Calculated properties

## monoclinic ordered Cd0.75Zn0.25S (Pm), point defect Te(S) (site 1 of 8), 12.5% Te substitution
HSE results
computed widest gap near the Fermi level: 1.196 eV
computed gap between filled and empty levels: 1.196 eV

## rhombohedral Hf2MgC (R-3m), (11-20) face, film thickness 9.8 Å
TM results
density of states within about 0.2 eV of the Fermi level: 0.733 states/eV per atom